First-principles data

formula, space group, system, method, remark, result
intermetallic MnPtCu2, No. 123, at 10 GPa, vdW-DF, -, N(E) within ~0.2 eV of E_F 0.342 states/eV per atom; average band velocity magnitude at E_F 4.999 10⁵ m/s; spin polarization near the Fermi level -38.79 %; largest local magnetic moment (spin contribution) 3.887 μB
Ru3GaGe2 (ruthenium gallium germanide), No. 191, P6/mmm order with 30% unlike pairs, DFT (r2SCAN), -, ρ 8.612 g/cm³; mean nearest-neighbour distance 2.545 Å; length of lattice vector a 5.345 Å; c 8.076 Å
intermetallic Fe5Pt3, No. 139, -, DFT (r2SCAN), -, elastic modulus C13 180.9 GPa; elastic modulus C33 232.8 GPa; elastic modulus C44 35.26 GPa; largest local magnetic moment (spin contribution) 3.187 μB; Poisson's ratio (Hill) 0.412; polycrystalline longitudinal elastic wave velocity v_l 4.362 km/s
Ge2N2O, Cmc21, -, hybrid DFT (HSE06), -, calculated bandgap 4.53 eV
CsBaTeF, No. 129, -, LMBJ, -, CBM effective mass 0.79 m_e
Ca2FePbO6 (calcium iron lead oxide), No. 87, -, vdW-DF-cx, not the ground state, calculated bandgap 0.00 eV
PbSrAsBr, R3m, on the lattice of PbSrPBr, r2SCAN+rVV10, -, mean nearest-neighbour distance 2.967 Å; average As-site bond length (6 nearest neighbors) 2.965 Å
intermetallic Ru9Al, No. 187, -, PBEsol+DMFT, -, largest long-lived d-shell local moment in the paramagnetic state 0.103 μB; largest instantaneous d-electron local moment 1.584 μB; quasiparticle mass enhancement 1/Z 1.180